Q: What does r2SCAN+D3(BJ)-ATM give for IrAgS2 in R3m (on the lattice of KIrS2) (remark: doubtful)?
A: The average high-frequency dielectric constant is 15.61 and the static refractive index n(0) averaged over directions is 3.950.

Q: What does r2SCAN+D3(BJ) give for NbLu2KO6 in R3?
A: The average high-frequency dielectric constant is 3.934, the static refractive index n(0) averaged over directions is 1.983 and the extraordinary minus ordinary refractive index is -0.054.

Task: estimate the DFT (PBEsol) result for TlCaO6Br in P312 (remark: doubtful).
Answer: average high-frequency dielectric constant 4.497 and static refractive index n(0) averaged over directions 2.121

Q: What does BLYP give for NaIn2Br3 in Immm?
A: The average high-frequency dielectric constant is 4.254 and the static refractive index n(0) averaged over directions is 2.062.